Computed values

With r2SCAN, we obtain for a Ga atom (bonded to 5 O at 1.91 to 1.96 Å) in amorphous indium gallium oxide with an atomic In:Ga ratio of 1:2 (quenched, defect-free, sample ID 2) (remark: such values missed their lab check; a learned potential made the glass) a NQCC C_Q for Ga-71 of 15.6 MHz and a ηQ of 0.27.

Calculations on an O vacancy in amorphous In-Ga-Zn oxide (In:Ga:Zn = 1:3:2) (mean over sites) with HSE06 (relaxed in HSE06) + transition-state theory with r²SCAN prefactors (remark: a learned potential made the glass; not checked against measurements; in r2SCAN it would probably ionise first at most sites; a larger cell would probably lower r2SCAN's barrier at some sites) yield a common logarithm of the vacancy jump frequency in s⁻¹ over the lowest barrier, charge state 0, at 100 °C of -4.2, a common logarithm of the vacancy jump frequency in s⁻¹ over the lowest barrier, charge state 0, at 250 °C of 0.9 and a common logarithm of the vacancy jump frequency in s⁻¹ over the lowest barrier, charge state 0, at 400 °C of 3.7.

Calculations on a single Mo adatom on Cu(111) with Ni in a quarter of its top layer with r²SCAN+rVV10 (remark: the added element's arrangement is assumed) yield a nearest-neighbor Cu distance at the saddle point of the minimum-barrier hop of 2.55 Å, a zTS − z_top(clean) for the lowest-barrier hop of 2.06 Å, a Bader charge at the transition state for the most favourable hop of 0.43 e and an absolute value of the Hirshfeld-projected spin moment on the adatom, easiest-hop TS of 4.25 μ_B.

Calculations on interstitial sodium in rhombohedral IGZO (space group R3m) with DD-RSH-CAM yield a Na–O nearest-neighbour bond length for charge +1 of 2.16 Å.

With LAK on r²SCAN geometries, we obtain for a Zn atom (neighbours O at 1.87, 1.89 and 2.02 Å; H at 1.90 Å; nearest metal Zn at 2.74 Å; 1.9 Å from the defect) at interstitial H (charge 0; as H on metal; nearest metals Zn at 1.8 Å, Zn at 1.9 Å, Zn at 2.2 Å, Zn at 2.6 Å and Zn at 2.8 Å) in amorphous gallium zinc oxide with an atomic Ga:Zn ratio of 1:1 (remark: a learned potential made the glass; the structure isn't a minimum in HSE06; this form is never the stable one in HSE06) a spin-up minus spin-down s-electron count in the atomic PAW sphere of -0.009 electrons, a p spin population ρp inside the atom's PAW sphere of 0.006 electrons and a l = 2 spin population in the atom's PAW augmentation sphere of 0.044 electrons.

With BEEF-vdW on rev-vdW-DF2 geometries, we obtain for an ordered monolayer of the phosphonic acid C11H25O4P (R-PO(OH)2 → RPO3H* + ½ H2, R = 11-hydroxyundecyl) on bare Co(0001) (3.81 molecules per nm², 1 per cell) (remark: this kind of calculation missed its lab check; such changes were mostly too negative) a work function change upon coating of -1.53 eV.

Calculations on the reaction Mo(NtBu)2(NMe2)* + H2 → MoH(NtBu)2* + HNMe2 on methylated amorphous SiO2 (a model of SiOCH), with 2.8 Si-CH3 and 1.4 OH per nm², carrying the product of O-H* + Mo(NtBu)2(NMe2)2 → O-Mo(NtBu)2(NMe2)* + HNMe2 (1.45 nm² cell, gas at 10 Pa) with transition-state theory on rev-vdW-DF2//r²SCAN+rVV10 (remark: not checked against measurements; one patch of a glass that a learned potential made; the reference surface relaxed to a lower form; the slab may have a lower form) yield a log10 of the net rate per site in s⁻¹ at 150 °C, ignoring competing reactions of -13.4, a log10 of the net rate per site in s⁻¹ at 250 °C, ignoring competing reactions of -10.3, a log10 of the net rate per site in s⁻¹ at 350 °C, ignoring competing reactions of -8.3 and a log10 of the net rate per site in s⁻¹ at 450 °C, ignoring competing reactions of -6.8.

Calculations on the reaction SiCl2OCH(CH2N(CH3)2)(CH3)* → dmap* + SiCl2* on Si-terminated NiSi2(111) (dmap: 1-dimethylamino-2-propoxide) with harmonic transition-state theory on optB88-vdW//rev-vdW-DF2 (remark: the same calculation in rev-vdW-DF2 missed its lab check on barriers) yield a log10 of the rate constant of the forward reaction in s⁻¹ at 200 °C of 5.5, a log10 of the rate constant of the forward reaction in s⁻¹ at 300 °C of 6.7, a log10 of the rate constant of the forward reaction in s⁻¹ at 400 °C of 7.6 and a base-10 logarithm of the per-site reverse rate constant in s⁻¹ at 300 °C and unit coverages of 8.6.